First-principles data

r2SCAN predicts that Bi at the bcc Mo Σ13 (510)[001] symmetric tilt boundary (substituting for Mo 1.3 Å from the boundary plane, one solute atom per 0.76 nm²) (remark: this method missed its lab check) has a solute segregation energy, referenced to a substitutional site in bulk Mo (negative values favour segregation) of -0.91 eV. harmonic transition-state theory on RPBE//rev-vdW-DF2 predicts that the reaction Ni(CH3CH(CH2)CH3)Cl* → Ni(CH3C(CH2)CH3)Cl* + H* on Al-terminated NiAl(100) (remark: a bond is so stretched that an adsorbate may be little more than its pieces; the barrier may be too low, as DFT didn't follow the whole path) has a base-10 logarithm of the per-site reverse rate constant in s⁻¹ at 300 °C and unit coverages of 8.4.